First-principles data

amorphous SiOₓ with x = 1.75 (modelled as Si40O70), reaction Si-O + HCl → Si-Cl + H-O of one molecule with one Si-O bond, at one 1.64 Å bond picked for a low product, with the attacked Si bonded to 3 O and 1 Si, and the leaving O to 2 Si at an angle of 139° to the bond, in the product
functional: r2SCAN+rVV10
remark: the glass is a bond-switching model
Si(attacked)–O(leaving) distance: 3.52 Å
d(Si–Cl) between the attacked atom and the Cl from the molecule: 2.05 Å
internuclear distance r from the transferred H to the Cl of the attacking molecule: 2.61 Å
distance of the transferred hydrogen atom from the leaving oxygen atom: 0.96 Å